Computed values

Within AM05, ordered In0.5Ga0.5Se in P4/mmm (remark: doubtful: it includes the strain energy of another functional's geometry) is found to have an excess enthalpy over a mechanical mixture of Fm-3m InSe and Fm-3m GaSe of 18.46 meV per atom.

Within optB88-vdW, ordered In0.25Ga0.75Se in Pm-3m (remark: doubtful) is found to have an excess enthalpy over a mechanical mixture of Fm-3m InSe and Fm-3m GaSe of 11.97 meV per atom.